Simulation summary

O-precovered W(110) (θ = 0.5 ML, threefold hollows, 2×1 structure), reaction BuSH → SBu* + H* (by S-H scission, on the surface's metal atoms; BuSH = butanethiol), A = 1.13 nm² per cell
functional: r²SCAN+rVV10
remark: this method missed its lab check on barriers
Ea from the adsorbed state: 0.33 eV
transition-state energy relative to the separated reactants: -1.06 eV

Ga2O3 in the amorphous phase, Ga atom (bonded to 5 O; 2.44 Å from the defect) at interstitial H (charge +1; as a hydroxyl; nearest metals Ga at 2.4 Å, Ga at 2.5 Å, Ga at 3.0 Å, Ga at 3.3 Å and Ga at 3.4 Å)
functional: r²SCAN
remark: not checked against measurements; a learned potential made the glass; without the cell's charged background, about 0.2 eV higher per unit of positive charge; with the core hole its sign may differ
initial-state Ga 1s core-level shift (CLS) from the mean Ga binding energy in the defect-free film: 0.36 eV
initial-state gallium 1s core-electron binding energy minus that of the same atom without the defect: 0.45 eV

monoclinic hafnium(IV) oxide, C–N defect pair (CO–NO), charge +2, at a 3-fold site of O, C1 symmetry, atom: the defect's N, with 1 C and 3 Hf as neighbours
functional: r²SCAN
maximum eigenvalue of the atom's 3×3 on-site Hessian block (all other atoms frozen): 71.6 eV/Å²
on-site IFC (intermediate axis, other atoms fixed): 9.06 eV/Å²
minimum principal value of the onsite force-constant tensor Φii (all other atoms clamped): 7.25 eV/Å²

YPd2Al in P63/mmc, No. 194, at the r2SCAN equilibrium geometry
functional: r²SCAN + Boltzmann transport with a constant relaxation time
remark: this method missed its lab check on Hall coefficients for a constant mean free path; the mean Hall coefficient's sign depends on the scattering that is assumed
295 K ordinary Hall coeff. (low field, B along a, − for electrons, + for holes): 0.322 ×10⁻¹⁰ m³/C
ordinary weak-field Hall coefficient at 295 K with the field along the c axis (negative for electron-like carriers): 0.419 ×10⁻¹⁰ m³/C
direction-averaged ordinary low-field Hall coefficient RH at 295 K (negative for electrons): 0.354 ×10⁻¹⁰ m³/C